V2CsOS2 (space group P4/mmm), (001) surface plane, terminated by half a layer of Cs, with S beneath; DFT-r2SCAN (remark: The work function lies outside the usual range, so it may be wrong); out-of-plane displacement of outer cesium atoms (positive away from the slab centre): -0.39 Å
Zr5Sn3Si (space group P63/mcm), (10-10) surface, ending in Sn over Zr; DFT-r2SCAN; out-of-plane displacement of outer tin atoms (positive away from the slab centre): 0.03 Å
nickel disilicide (NiSi2) (space group Fm-3m), (110) surface plane, NiSi2-terminated, with NiSi2 beneath; DFT-r2SCAN; out-of-plane displacement of outer nickel atoms (positive away from the slab centre): -0.04 Å; out-of-plane displacement of outer silicon atoms (positive away from the slab centre): 0.01 Å
CeAu4Si2 (space group Cmmm), (001) surface, ending in half a plane of CeAu2 over Au2Si2; DFT-r2SCAN; out-of-plane displacement of outer cerium atoms (positive away from the slab centre): -0.10 Å; out-of-plane displacement of outer gold atoms (positive away from the slab centre): 0.01 Å
NbCu3SeS3 (space group R3m), (11-20) surface plane, terminated by half a layer of Cu2S2, with CuNbSeS beneath; DFT-r2SCAN; out-of-plane displacement of outer sulfur atoms (positive away from the slab centre): 0.00 Å; out-of-plane displacement of outer copper atoms (positive away from the slab centre): -0.42 Å
Ti5VC3 (space group C2/m), (110) surface, ending in Ti over Ti and 2 C; DFT-r2SCAN; out-of-plane displacement of outer titanium atoms (positive away from the slab centre): -0.19 Å
Rh2CaSi2 (space group I4/mmm), (001) surface plane, terminated by half a layer of Ca, with Si beneath; DFT-r2SCAN; out-of-plane displacement of outer calcium atoms (positive away from the slab centre): -0.24 Å
In3Eu8 (space group P-1), (1-10) surface plane, Eu-terminated, with Eu3In2 beneath; DFT-r2SCAN; out-of-plane displacement of outer europium atoms (positive away from the slab centre): -0.35 Å